- P_C defect near the polar-face SiO$_2$/4H-SiC interface, 3.8 Å deep in 4H-SiC, interface 1, Si-face (0001) 4H-SiC/SiO$_2$: HISS (remark: one site in one model; one charge is only metastable; the same calculation in HSE06 missed its lab check) position of the 0/-1 charge transition level relative to the valence-band maximum of 4H-SiC 3.86 eV